First-principles data

crystal, space group, case, theory, shortest I-Rh distance [Å], shortest I-Si distance [Å], distance of I from the nearest ideal Rh site (a vacated one) [Å], distance of I from the nearest vacated Si site [Å]
RhSi, Pnma, "I migration by the interstitial mechanism, at rest I takes a site of Si and pushes that atom out, at the highest saddle for diffusion along [010], I next to 5 Rh and 4 Si, host Rh/Si displaced off the lattice sites", r2SCAN, 2.41, 2.70, 1.28, 1.4